Calculated properties

Sr-substituted polar orthorhombic ZrO₂ with Sr on 3.12% of cation sites and 1.56% of the O sites vacant to compensate it, (001) film at +3% biaxial strain, one quasi-random Zr31SrO63 cell
functional: r2SCAN+rVV10
density: 5.711 g/cm³
effective polar phonon frequency: 267 cm-1

a-Ta₂O₅ with a surface OH coverage of 4.7 per nm², reaction O-H* + Ru(EtCp)2 → O-Ru(EtCp)* + EtCpH (Ru(EtCp)2 = bis(ethylcyclopentadienyl)ruthenium) at a full inhibitor layer of trimethoxy(propyl)silane (bound by Si(nPr)(OMe)3 + H* → SiC5H13O2* + CH4O; 1.6 per nm²), less one molecule per cell,, 1.27 nm² cell
functional: ωB97M-V//r2SCAN+rVV10
remark: not checked against measurements; from a constrained structure, not a true saddle; one patch of a glass that a learned potential made; the slab has a lower form
transition-state energy (relative to the separated reactants): -0.07 eV
activation barrier (from the adsorbed state): 1.13 eV
shift of the transition-state energy by the inhibitor (inhibited less uninhibited surface, each at its best site): -0.31 eV

Ta at the Cu Σ3 (112)[11̄0] symmetric tilt GB (fcc), one solute atom per 0.63 nm²
functional: r2SCAN
remark: this method missed its lab check
segregation energy from a substitutional site in bulk Cu (negative if bound) (most stable site): -0.29 eV

surface-bound Mo(HI)N on (001)-oriented, Mo/N-terminated beta-phase Mo₂N
functional: RPBE//rev-vdW-DF2
remark: the same calculation in rev-vdW-DF2 missed its lab check
formation energy (against Mo(s), HI(g), NH3(g) and H2(g)): 1.22 eV

β-Si₃N₄(0001) with 6.0 OH/nm² and 6.0 NH/nm², reaction O-H* + Mo(NMe2)4 → O-Mo(NMe2)3* + HNMe2 (Mo(NMe2)4 = tetrakis(dimethylamido)molybdenum), 1.50 nm² cell, gas at 10 Pa
functional: transition-state theory on rev-vdW-DF2//r2SCAN+rVV10
remark: this method missed its lab check on sticking probabilities; from a constrained structure, not a true saddle; the slab has a lower form; with estimated vibrations
log10 of the net rate per site in s⁻¹, ignoring competing reactions (150 °C): -2.4
log10 of the net rate per site in s⁻¹, ignoring competing reactions (250 °C): -2.7
log10 of the net rate per site in s⁻¹, ignoring competing reactions (350 °C): -2.9
log10 of the net rate per site in s⁻¹, ignoring competing reactions (450 °C): -3.0

fragmentation of surface-bound SiIOCH(CH₂N(CH₃)₂)(CH₃) into SiI and 1-dimethylamino-2-propanolate (dmap) adsorbates on NiSi₂(111) with silicon termination, dmap: 1-dimethylamino-2-propoxide
functional: r2SCAN+rVV10//rev-vdW-DF2
remark: the same calculation in rev-vdW-DF2 missed its lab check
activation barrier from the adsorbed reactant: 0.22 eV

TiN [Fm3̄m], vacancy-mediated migration of Ag, on N's site, paired with a vacancy of N, rich limits set by the pure elements or spontaneous vacancies, ignoring other compounds
functional: r2SCAN
remark: this method missed its lab check; diffusion in real samples may be far faster
activation energy of diffusion with equilibrium vacancies (Ti-rich): 3.54 eV
activation energy of diffusion with equilibrium vacancies (N-rich): 5.76 eV

V_O–2F complex near the a-SiO₂/a-InGaZnO₄ interface in model 2, 1.8 Å into the amorphous SiO2 from interface 2
functional: HSE06
remark: one site in one model; not checked against measurements
passivation reaction energy (negative if exothermic) exchanging atoms with F2 molecules (Fermi level at mid-gap of amorphous InGaZnO4): -5.02 eV
passivation reaction energy (negative if exothermic) from 2 HF, releasing H2 (Fermi level at mid-gap of amorphous InGaZnO4): 0.79 eV

wurtzite ZnO [P63mc], interstitial Pd, in the growth that favours it most, with chemical potentials relative to the elements of 0 eV for Pd
functional: r2SCAN with HSE06 band edges
remark: a lower state may be missing; not checked against measurements
formation energy with Fermi level at valence band top (charge +2): 1.35 eV
formation energy with Fermi level at valence band top (charge +1): 2.29 eV
formation energy with Fermi level at valence band top (charge 0): 3.93 eV
formation energy with Fermi level in mid gap: 3.57 eV

ZnInGaO₄ [R3m], Au_Ga defect, ordered model, neutral, 1e20 defects/cm³, averaged over directions
functional: PBEsol (partly with r2SCAN force constants) + T-matrix and Boltzmann transport
remark: the same calculation in r2SCAN missed its lab check; the real, disordered material conducts heat much less well
lattice thermal conductivity at 300 K (free paths limited by boundaries to 20 nm): 4.49 W/(m K)
lattice thermal conductivity at 300 K (free paths limited by boundaries to 100 nm): 7.04 W/(m K)
lattice thermal conductivity at 300 K (free paths limited by boundaries to 1000 nm): 10.9 W/(m K)

Ru [P6₃/mmc], exchange of a solute Sb atom with a neighboring Ru vacancy, 2.7 Å jump with fractional vector 1, 1, 0
functional: RPBE + a wind-force scattering model
remark: the same calculation in r2SCAN missed its lab check; its sign is often wrong in transition metals
electron-wind coefficient K, the wind's effective charge times the resistivity (negative if pushed along the electron flow) (current along the jump): 109 μΩ cm

rutile GeO₂ [P4₂/mnm], N_O defect, in its lowest form at each charge
functional: HSE06
remark: not checked against measurements
lowest principal value of the elastic dipole (positive if it expands the crystal) (charge -1, Fermi level at the valence band top): 2.4 eV
middle principal value of the elastic dipole (positive if it expands the crystal) (charge -1, Fermi level at the valence band top): 5.0 eV
highest principal value of the elastic dipole (positive if it expands the crystal) (charge -1, Fermi level at the valence band top): 6.4 eV

H-transfer step from adsorbed CHCHC to the Rh(111) surface, CHCHC* → CCHC* + H*
functional: r2SCAN+rVV10//rev-vdW-DF2
remark: the same calculation in rev-vdW-DF2 missed its lab check; the slab's lower magnetic state isn't used
activation barrier from the adsorbed reactant: 0.75 eV

clean Mo(110), inhibitor layer of 3-hexyne (bound by hexyne → C6H9* + ½ H2), 1.54 nm² cell, 0.7 molecules per nm²
functional: r2SCAN+rVV10
mean length of the C-Mo bonds to the surface: 2.25 Å
mean Bader charge of a molecule's largest adsorbed fragment: -1.27 e
change in the cell's dipole moment from the uninhibited surface (positive if its positive end points outward): 0.38 e Å

Rh + Te system (two neutral atoms in free space), lowest electronic state found, positive if the Te end is positive
functional: scalar-relativistic r2SCAN
dipole moment (1.4 Å apart): 0.28 D
dipole moment (1.5 Å apart): -0.02 D
dipole moment (1.6 Å apart): -0.28 D
dipole moment (1.8 Å apart): -0.61 D
dipole moment (2 Å apart): -1.76 D
dipole moment (2.2 Å apart): -2.14 D

InAs [F4̄3m], B substituting for In at the (111) coherent twin boundary, a rotation twin, charge 0
functional: HSE06 on r2SCAN geometries
remark: not checked against measurements
segregation energy (on the site nearest the fault plane, negative if bound): 0.043 eV
segregation energy (on the lowest site near the fault, negative if bound): -0.019 eV

near-interfacial V_O in an amorphous HfO₂/SiO₂ bilayer, both layers amorphous, 0.3 Å into the amorphous HfO2 from interface 1, at a site bonded to 1 Hf + 1 Si, Fermi level at the VBM of amorphous HfO2, against O2 molecules
functional: HISS
remark: one site in one model; a lower structure may be missing; not checked against measurements
formation energy (charge +2): -1.64 eV

single Ti atom adsorbed on a suspended 2H-WSe₂ monolayer
functional: r2SCAN+rVV10
remark: such values missed their lab check
transition level above valence band (+2/+1): -0.22 eV
transition level below conduction band (+2/+1): 1.93 eV
transition level relative to the vacuum level (+2/+1): -5.57 eV

pristine α-Al₂O₃(0001), surface O atom (bonded to 5 Al; 2.2 Å below the adsorbate-free surface's top heavy atom; one of 3 alike) beside reacted Cl2 (split into Cl (on O) and Cl (on Al)), coverage 0.73 per nm²
functional: r2SCAN+rVV10
remark: other products may be lower
shortest bond length O-Al: 1.87 Å
longest bond length O-Al: 2.16 Å

reaction cyclo[CH(Si)CHCHCHCH]* → (Cp)* + Si* on Si-terminated hexagonal MoSi2(10-11)
functional: rev-vdW-DF2
Si-C distance in the transition state (breaking bond): 2.42 Å
magnitude of the transition state's imaginary frequency (rigid slab): 116 cm-1
net Bader charge on the adsorbate in the transition state: -0.18 e
zero-point correction to the forward barrier: -0.03 eV

gaseous ReBr2, name: rhenium dibromide
functional: ωB97M-V without VV10//ωB97X-D3(BJ)
remark: not checked against measurements
mean static electronic polarizability: 12.8 Å³

benzene adsorbed on dried amorphous SiO2, with strained, exposed Si and 1.4 free OH per nm², coverage 0.69 per nm², intact
functional: r2SCAN+rVV10
remark: one small patch, and a learned potential made the glass; the surface is metastable, as it has a lower form
net Bader charge on the adsorbate: 0.05 e
vacuum level shift on adsorption: -0.19 eV

the reaction SiF3I* → SiF3* + I* on Ni/Si-terminated NiSi(111)
functional: optB88-vdW//rev-vdW-DF2
remark: not checked against measurements
reaction energy (each species adsorbed separately): -1.53 eV

elementary step CH₃C* + O* → CH₂C* + OH* on Ir(211)
functional: optB88-vdW//rev-vdW-DF2
remark: not checked against measurements
reaction energy (each species adsorbed separately): 0.18 eV

Al-doped rutile TiO₂ with 2 Al replacing Ti and 1 O vacancy per 8 formula units, lowest arrangement found, (110) film strained 50% of the way to the lattice of IrO2, space group Cm
functional: DD-PBE0 on r2SCAN+rVV10 geometries
remark: not checked against measurements
calculated band gap: 3.79 eV

ZnF2(110), reaction Zn* + 2 F* → Zn vacancy + ZnF2(g) at a top Zn atom (originally bonded to 5 F), 1.65 nm² cell
functional: ωB97M-V//r2SCAN+rVV10
remark: not checked against measurements
desorption energy of the etch product: 3.85 eV

polar orthorhombic (Pca21) Hf₀.₅Zr₀.₅O₂ with Ce on 6.25% of the cation sites, (001) film at -1% biaxial strain, one quasi-random Hf15Zr15Ce2O64 cell, uniform polarization reversal with the polar and spacer layers swapping roles
functional: r2SCAN+rVV10
remark: not checked against measurements
switching barrier: 52.4 meV per formula unit
energy of the reversed state relative to the start, with the dopants left in place: -0.4 meV per formula unit
spontaneous polarization (half the charge switched along c): 54.4 μC/cm²

gaseous ReH2, name: rhenium dihydride
functional: B2GP-PLYP-D3(BJ)//ωB97X-D3(BJ)
remark: not checked against measurements; a ground state's spin is unsure
adiabatic ionization energy: 7.48 eV
vertical electron affinity: 1.33 eV
adiabatic electron affinity: 1.42 eV

H + Y system (two neutral atoms in free space), lowest electronic state found, head-on collision, by centre-of-mass energy
functional: scalar-relativistic LDA
remark: not checked against measurements
distance of closest approach (at 1 eV): 1.248 Å
distance of closest approach (at 3 eV): 1.158 Å
distance of closest approach (at 10 eV): 0.972 Å
distance of closest approach (at 30 eV): 0.752 Å
distance of closest approach (at 100 eV): 0.517 Å
distance of closest approach (at 300 eV): 0.3253 Å

zinc-blende SiGe, Taᵢ defect, an ordered alloy, in the lowest form on its migration path
functional: PBEsol
remark: not checked against measurements
lowest principal value of the elastic dipole (positive if it expands the crystal) (charge +1, Fermi level at the valence band top): 5.0 eV
middle principal value of the elastic dipole (positive if it expands the crystal) (charge +1, Fermi level at the valence band top): 5.0 eV
highest principal value of the elastic dipole (positive if it expands the crystal) (charge +1, Fermi level at the valence band top): 5.6 eV

hydroxylated h-La₂O₃(0001) slab carrying 10.0 OH groups per nm², band of the O-H stretch of hydrogen-bonded OH bonded to two La (one mode per cell), 1.2 nm² cell
functional: rev-vdW-DF2
remark: not checked against measurements; one of several forms of this termination
infrared intensity (per cell, field normal to the surface): 4.8 km/mol

OH-terminated monoclinic HfO₂(001) (7.6 bridging OH nm⁻²), band of the antisymmetric deformation of CH3 bonded to Si (6 modes per cell) at the reacting site after the step O-H* + SiMe3(NMe2) → O-SiMe3* + HNMe2, 1.1 nm² cell
functional: PBEsol
remark: such values missed their lab check in r2SCAN+rVV10; the product may have lower forms
harmonic wavenumber (intensity-weighted mean): 1391 cm-1